a mean-field microkinetic model on optB88-vdW//rev-vdW-DF2 (worse than guessing on published processes) run on thermal ALD of Ru on Ru(101̄5) from Ru(2,3-dimethylbutadiene)(CO)₃, followed by H₂, doses: 10 Pa for 2 s then 100 Pa for 10 s, with 5 s purges, dmbd: 2,3-dimethylbutadiene (remark: this model missed its lab check; every site acts as a step edge in the model; the precursor already loosens a ligand as it lands; the model has no sink for the precursor's carbon, so any that stays limits growth; self-limited growth, with solid C favoured) finished: net growth per cycle (GPC) of Ru at 300 °C = 1.2 atoms/nm², net growth per cycle (GPC) of Ru at 400 °C = 0.87 atoms/nm²